Simulation summary

[r2SCAN meta-GGA] trigonal tungsten platinum carbide (W2Pt2C) (space group P-3m1, no. 164): bulk modulus B0 = 272 GPa
[r2SCAN meta-GGA] Al7CrO12 (space group R-3): V/N = 8.7 Å^3/atom
[HSE06+D3] orthorhombic rubidium barium oxide (Rb2BaO2) (space group P2_12_12_1, no. 19): computed Eg = 2.98 eV
[HSE06 hybrid DFT] triclinic thallium strontium zinc oxide (Tl2Sr11Zn23O36) (space group P1, no. 1), spin polarisation off: theoretical density = 6.30 g cm⁻³
[r2SCAN meta-GGA] rhombohedral barium yttrium oxide (Ba3Y4O9) (space group R32, no. 155), (02-27)-oriented surface: surface energy γ = 0.94 J m-2
[r²SCAN+rVV10] trigonal Ac2O2S (space group P-3m1, no. 164): theoretical density = 7.86 g cm⁻³, E_compound − E_competing phases = -112 meV atom⁻¹, atomization energy per atom = 6.74 eV per atom
[r²SCAN+rVV10] orthorhombic Co2GeSe (space group Pmc2_1, no. 26), (102)-oriented surface: surface energy γ = 1.23 J m-2
[r2SCAN meta-GGA] rhombohedral silver technetium oxide (AgTcO3) (space group R-3c, no. 167): net magnetization = 0.00 μB/atom
[RPBE] tetragonal Zr2Hg3 intermetallic (space group I4/mmm, no. 139), (001)-oriented surface, slab: large (remark: relaxed again to a volume 9% larger than its try's): DFT-RPBE adsorption energy E_ads of H = 0.41 eV, OH adsorption energy (RPBE) = 0.66 eV, ΔE(*H) − ΔE(*OH) (GGA-RPBE) = -0.25 eV
[r²SCAN+rVV10] orthorhombic Rb2Co3Ga13 intermetallic (space group Cmcm, no. 63): net magnetization = 0.00 μB/atom
[r²SCAN+rVV10] triclinic Cs2C14As3 (space group P-1, no. 2): theoretical density = 2.87 g cm⁻³, E_compound − E_competing phases = 45 meV atom⁻¹, atomization energy per atom = 6.36 eV per atom, D(EF) = 0.13 per eV per atom
[r2SCAN meta-GGA] NbCu2Au15In2 (space group Pm), (100) surface: r2SCAN molecular adsorption energy of H2 = -0.19 eV